HSE06-D3(BJ)//r2SCAN+rVV10 predicts that the etch step (*Si)(*SiH)2SiH + HF(g) + NH3(g) → (*Si)(*SiH)2SiF + H2(g) + NH3(g) (HF replacing H, with NH3 as the proton's relay) on H-covered Si(110) with one adatom bound to each topmost Si (1.25 nm² cell) (remark: r2SCAN+rVV10 missed its lab check on barriers) has an activation barrier relative to the adsorbed reactants of 0.95 eV, a transition-state energy relative to the separated reactants of 0.10 eV and a reverse activation energy relative to the adsorbed products of 1.16 eV. ωB97M-V//r2SCAN+rVV10 predicts that the reaction O-Mo(NMe2)3* + H2O → O-Mo(NMe2)2(OH)* + HNMe2 (co-reactant's ligand exchange; following O-H* + Mo(NMe2)4 → O-Mo(NMe2)3* + HNMe2; the grafted Mo is bonded to one O of the surface) on α-cristobalite SiO2(101) surface with a single-silanol density of 4.9 nm⁻² (1.63 nm² cell) (remark: r2SCAN+rVV10 missed its lab check on barriers; a lower path may exist) has an activation barrier relative to the adsorbed state of 0.24 eV and a transition-state energy relative to the separated reactants of -0.34 eV. HSE06-D3(BJ)//r2SCAN+rVV10 with a ωB97M-V cluster correction gives the etch step (*N)2(*NH)Si(CH3) + HF(g) → (*N)2SiF(CH3)···*NH2 (HF adding across the Si-N back bond (to *NH)) on β-Si3N4(0001) with 6.0 × 10¹⁴ NH2/cm² and 6.0 × 10¹⁴ NH/cm² (1.50 nm² cell) (remark: r2SCAN+rVV10 missed its lab check on barriers; a higher saddle may lie on the way) an activation barrier relative to the adsorbed reactants of 1.49 eV, a transition-state energy relative to the separated reactants of 0.76 eV and a backward activation energy Ea,b of 0.19 eV. RPBE//r2SCAN+rVV10 predicts that the reaction SnH4(g) → SnH3* + H* (dissociative adsorption) at the two atoms of one dimer (bare Ge and bare Ge) on clean Si(001)-2x1 (2.36 nm² cell) (remark: r2SCAN+rVV10 missed its lab check on barriers) has an activation barrier relative to the adsorbed state of 0.23 eV, a transition-state energy relative to the separated reactants of 0.13 eV and a ΔE‡_rev of 1.36 eV.